Calculated properties

[r2SCAN ΔSCF on r2SCAN+rVV10 geometries] hydroxylated m-HfO₂(-111) with 2.3 terminal OH, 2.3 bridging OH and 2.3 H₂O per nm², Cl atom (bonded to Hf of the surface; accepting an H bond from O; Cl-surface Hf 2.56 Å) of reacted Si2Cl6 (split into Cl4Si2 (on O) and 2 × Cl (on Hf)), surface coverage 0.76 nm⁻² (remark: not checked against measurements; other products may be lower): core-level Cl 2p3/2 binding-energy shift (relative to Cl bonded to Si in gaseous Si2Cl6) = -3.82 eV, initial-state part of the Cl 2p3/2 shift (relative to Cl bonded to Si in gaseous Si2Cl6) = -2.55 eV, final-state (screening) part of the Cl 2p3/2 shift (relative to Cl bonded to Si in gaseous Si2Cl6) = -1.27 eV
[LAK on r2SCAN geometries] amorphous indium gallium zinc oxide with an atomic ratio of In:Ga:Zn = 4:1:1, In atom (neighbours O at 2.03, 2.19, 2.24, 2.31 and 2.39 Å; nearest metal Ga at 3.26 Å; 1.79 Å from the defect) at an O vacancy with one H 4.0 Å away (charge 0; as H on metal; the missing O was bonded to 3 In and 1 Ga; the metals nearest to the vacant site are In at 1.8 Å, In at 1.9 Å, In at 2.5 Å, In at 3.3 Å and In at 3.4 Å) (remark: not checked against measurements; a learned potential made the glass; it may ionize in a larger cell; the isotropic part lacks core polarization; this form is never the stable one in HSE06): isotropic ¹¹⁵In hyperfine coupling = 1517 MHz, principal ¹¹⁵In hyperfine value (smallest in size) = 1465 MHz, principal ¹¹⁵In hyperfine value (middle in size) = 1470 MHz, principal ¹¹⁵In hyperfine value (largest in size) = 1616 MHz
[r2SCAN+rVV10] Nb_5 on clean GaN(10-10), most favorable adsorption geometry found, cluster unreacted with the surface (remark: this method missed its lab check; a larger cell may hold a lower, longer shape; rests on an intact structure that is metastable against reacting with the surface): energy to split into adsorbed clusters of 3 and 2 atoms = 1.77 eV
[PBEsol on HSE06 geometries] β-Ga2O3 in C2/m, Sb on Ga's site, charge +1, spin 1/2, on the Ga site with 6 O at a mean 2.00 Å, about Cs symmetry, nucleus: O with 2 Ga at 1.86 to 1.99 Å and 1 Sb at 2.05 Å, 2.05 Å from the atom with the most spin, mean of 2 alike (remark: this charge is never the stable one): isotropic ¹⁷O hyperfine coupling a = -91.8 MHz, axial ¹⁷O hyperfine coupling b (A∥ = a + 2b) = -13.4 MHz, quadrupole coupling eQVzz/h of ¹⁷O = 5.57 MHz, net spin on the atom (in its Voronoi cell) = 0.090 electrons
[r2SCAN molecular dynamics] initially adsorbate-free Cu(111) slab with H added at an areal density of 1.5 nm⁻², recoil ejection of CuH from the surface, single trajectory, E_recoil = 4.856 eV, whole-group kick of CuH (shared ligands counted) outward along the surface normal, 9 Cu-Cu + 2 H-Cu anchoring bonds, Cu depth 0.96 Å below the highest atom, 0.66 nm² cell at 0 K: gain in potential energy (at 13.99 fs) = 0.34 eV, gain in potential energy (at 29.39 fs) = 0.99 eV, gain in potential energy (at 44.79 fs) = 1.74 eV, gain in potential energy (at 62.39 fs) = 2.60 eV, gain in potential energy (at 82.19 fs) = 3.36 eV, gain in potential energy (at 110.79 fs) = 4.01 eV
[r2SCAN] OsSi in Pm-3m, free-standing 1.18 nm diameter [110] nanowire, 36 atoms per repeat, as Os18Si18 (remark: this method missed its lab check on elements' work functions; magnetic here, unlike the bulk, perhaps spuriously): work function = 4.85 eV
[r2SCAN] O-doped 3C-SiC (F-43m, 7.6×10²⁰ cm⁻³, 1.56% of Si sites substituted), periodic doping, neutral dopants in a C_2v configuration, cell held at the pristine r2SCAN size and shape, no spin-orbit interaction (remark: not checked against measurements; one dopant per cell can't show mixed charge states): number of free carriers per dopant in the host's bands = 0.00
[r2SCAN] additional O atom in a-Cu₅₀Zr₅₀, mean across simulation boxes, uncorrected for zero-point motion (remark: not checked against measurements; a site's energy may be too low, if the glass itself settled; a most stable site has a host atom moved to another place, and a lower one may have been missed; for H in metallic glasses such barriers are mostly above the measured ones; a learned potential made the glass): activation energy of diffusion = 1.88 eV
[PBEsol on r2SCAN+rVV10 geometries] a shorted capacitor of wurtzite AlN (0001) between Ru(0001) electrodes, 8 cation planes thick, hcp Ru strained to fit the film, abrupt single-domain model, with 1/3 N removed for each outermost cation at its top interface, polarized away from the top interface (remark: not checked against measurements; includes any change in the interface's reconstruction): energy change from the stoichiometric interface (relative to N2 at 0 K, uncorrected) = 2.55 eV per N removed
[r2SCAN on HSE06 geometries] monoclinic ZrO₂, Ni-on-Zr substitution, charge +2, spin 1, about C1 symmetry, nucleus: O with 3 Zr at 2.06 to 2.14 Å, 4.73 Å from the atom with the most spin (remark: a lower, rearranged state exists): quadrupole coupling eQVzz/h of ¹⁷O = -0.77 MHz, net spin on the atom (in its Voronoi cell) = 0.080 electrons
[r2SCAN with HSE06 band edges] orthorhombic PbZrO₃, Mn interstitial (remark: a lower state may be missing; less sure for a partly filled d or f shell; the host's gap is unsure): transition level above valence band (+4/+3) = 0.73 eV, transition level below conduction band (+4/+3) = 3.12 eV, transition level above valence band (+3/+2) = 2.51 eV, transition level below conduction band (+3/+2) = 1.34 eV
[r2SCAN] nitrogen dangling bond with three Ga neighbours plus an added F atom, near the interface of an Al₂O₃ on GaN(0001) stack, 1.3 Å into the GaN from its (000-1) nitrogen-face interface with Al₂O₃ (interface 2) (remark: one site in one model; the site was built around H, so may be tight; a lower structure may be missing; the passivant doesn't stay bonded at the defect; the defect moves or rebonds away from this site; its depth differs with its charge; not checked against measurements): binding energy (positive if bound) relative to interstitial F 5.1 Å into the GaN (Fermi level at the CBM of GaN) = 1.76 eV
[HSE06 (relaxed in HSE06)] interstitial H in amorphous In-Sn oxide (In:Sn = 9:1), 153-atom sample no. 6, Fermi level at the conduction band minimum, against ½H2 (remark: a learned potential made the glass; the activation energy is too high, to judge by measurements on In-Ga-Zn oxides): lowest formation energy plus long-range migration barrier (charge +1) = -0.36 eV
[r2SCAN+rVV10] β-Si₃N₄(0001) with 6.0 NH₂/nm² and 6.0 NH/nm², band of the Si-Cl stretch of Cl bonded to Si (one mode per cell) at the reacting site after the step N-H* + SiMe3Cl → N-SiMe2Cl* + CH4, 1.5 nm² surface cell (remark: such values missed their lab check in r2SCAN+rVV10; the product may have lower forms; less sure, as it couples to atoms that were held): harmonic wavenumber = 458 cm-1, harmonic wavenumber with D in place of H = 439 cm-1
[transition-state theory on HSE06-D3(BJ)//r2SCAN+rVV10] α-cristobalite SiO₂(101) surface with 4.9 single silanol groups/nm², reaction O-BCl(OH)* + H2O → O-B(OH)2* + HCl (co-reactant's ligand exchange; following O-H* + BCl3 → O-BCl2* + HCl and then O-BCl2* + H2O → O-BCl(OH)* + HCl; the grafted B is bonded to one O of the surface), cell area 1.63 nm² (remark: r2SCAN+rVV10 missed its lab check on barriers): log10 of the rate constant of crossing the barrier in s⁻¹ (from the adsorbed state, 300 °C) = 8.8, log10 of the rate constant of crossing the barrier in s⁻¹ (from the adsorbed state, 400 °C) = 9.3
[rev-vdW-DF2//r2SCAN+rVV10] dimer-reconstructed Si(100)-(2×1) surface with each dimer atom capped by one F, etch step (*Si)2(*SiF)GeF + F(g) → (*Si)(*SiF)GeF2 + *Si• (F• breaking the Ge-Si back bond, from the Ge side; Ge in place of the reacting Si atom), 1.18 nm² supercell (remark: not checked against measurements; its electronic state is in doubt): reaction energy (from the separated reactants to the product) = -3.10 eV